crystal & symmetry & system & method & remark & result \\
\hline
monoclinic InIrO$_6$Sr$_2$ & C2/m & - & optB88-vdW & - & electronic density of states near the Fermi level (within about 0.2 eV) 0.499 states/eV per atom; spin polarisation near the Fermi level -75.22 %; largest atomic spin magnetic moment 1.034 μB \\
tetragonal Ni$_2$PtTi & P4/mmm & ε$_{biax}$ = +1.5% in the (001) plane & optB88-vdW & doubtful: the average over energy may be far from the value at the Fermi level itself, and can even change the other way & electronic density of states near the Fermi level (within about 0.2 eV) 0.482 states/eV per atom \\
trigonal Co$_2$Pd$_3$Ru & P3m1 & - & LDA & - & electronic density of states near the Fermi level (within about 0.2 eV) 1.372 states/eV per atom; spin polarisation near the Fermi level -29.31 %; largest atomic spin magnetic moment 1.841 μB \\
tetragonal AuGa$_4$Pt$_3$ & P4/mmm & - & BEEF-vdW & - & electronic density of states near the Fermi level (within about 0.2 eV) 0.357 states/eV per atom \\
orthorhombic RhSSb & Pmn2$_1$ & uniaxial strain ε = -1.5% along [100] & GGA-PBEsol & - & electronic density of states near the Fermi level (within about 0.2 eV) 0.062 states/eV per atom; E$_{strained}$ − E$_{unstrained}$ 1.814 meV atom⁻¹; σ (uniaxial, tension positive) -1.949 GPa \\
ZrSe2 & R-3m & on the lattice of TiSe2 & MS-PBEl & - & electronic density of states near the Fermi level (within about 0.2 eV) 0.174 states/eV per atom; ⟨v$_F$⟩ 5.167 10⁵ m/s \\
cubic tantalum (Ta) & Im$\bar{3}$m & strained +1.12% in shear between [001] and [110] & LDA & - & electronic density of states near the Fermi level (within about 0.2 eV) 1.308 states/eV per atom; ⟨v$_F$⟩ 6.226 10⁵ m/s; E$_{strained}$ − E$_{unstrained}$ 0.552 meV atom⁻¹; shear stress 0.919 GPa \\
tetragonal TaV$_4$W$_5$ & P4/mmm & - & LDA & - & electronic density of states near the Fermi level (within about 0.2 eV) 0.779 states/eV per atom \\
cubic Ge$_2$MnO$_6$Re & Fm$\bar{3}$m & - & GGA-PBEsol & doubtful & electronic density of states near the Fermi level (within about 0.2 eV) 0.470 states/eV per atom; spin polarisation near the Fermi level 11.58 %; largest atomic spin magnetic moment 2.525 μB \\
C$_{12}$Li & - & isolated sheet & r2SCAN+rVV10 & - & electronic density of states near the Fermi level (within about 0.2 eV) 0.161 states/eV per atom \\
monoclinic IrPt$_5$ & C2/m & under an applied pressure of 8 GPa & GGA-PBEsol & - & electronic density of states near the Fermi level (within about 0.2 eV) 1.499 states/eV per atom \\
orthorhombic AuLa & Pnma & - & r²SCAN & - & electronic density of states near the Fermi level (within about 0.2 eV) 0.783 states/eV per atom; arithmetic mean of the Voigt and Reuss shear moduli 18.23 GPa; Hill-averaged Young's modulus 50.44 GPa; Poisson's ratio (Hill) 0.383; longitudinal acoustic velocity (polycrystalline average) 3.084 km/s; S-wave velocity of the polycrystalline material 1.342 km/s \\